[B3LYP] Ba2TiSnO6 (space group P4/mmm): calculated direct band gap = 4.679 eV